- CaMgO₈W₂ [P2₁/c]: HSE E_form -2.52 eV/atom
- Cu₂Mg₇Te₂₇Zn₁₉ [Imm2]: r²SCAN E_form -0.64 eV/atom
- CaYNiGa3 [I-4m2], (001) surface, no spin: GGA-PBEsol electron work function 2.56 eV
- Al₅Co₄Mn [P4/m], (130) surface plane: r²SCAN surface formation energy 2.02 J/m2
- C₉Hf₃SbTlZr₇ [P6̄m2]: r²SCAN magnetic moment per atom 0.00 μB/atom
- LiNa₂NbO₄ [P2/c]: r²SCAN atomic volume 11.0 Å3/atom
- CsAl2Hf4N3 [P-3], (0001) surface: r2SCAN+rVV10 surface formation energy 0.09 J/m2
- Ir₂Ta [Pnma], (210) surface plane: LDA surface formation energy 2.87 J/m2
- BiRh [Cmcm]: GGA-PBEsol incompressibility 131 GPa
- Cu₂Se₂SiTe₂Zn [C2], (100) surface plane: r²SCAN (remark: may be polar) surface formation energy 0.70 J/m2
- CsO₆Ti₃ [Cmcm]: r²SCAN (remark: the magnetic order is undecided) magnetic moment per atom 0.10 μB/atom
- KIr2O4 [R-3m]: r²SCAN rigidity modulus 37 GPa, elastic modulus 98 GPa
- Ca₂N₈Si₅ [Cc]: an estimate of Ce³⁺'s light (r2SCAN+U ΔSCF and a learned potential's force constants, scaled to measurement) est. Ce(III) 5d-to-4f transition energy in emission 2.60 eV
- AlLa₃Sb₅ [P6₃/mcm]: r2SCAN+rVV10 E_form -0.96 eV/atom
- Be₂Se₃TeZn₂ [Pc]: r²SCAN atomic volume 21.1 Å3/atom
- Gd₂LuO₁₀Si₂Y [P1̄], site: Gd1: r2SCAN+U, at the excited state's structure depth of the Ce³⁺ 5d level below the conduction band minimum 0.79 eV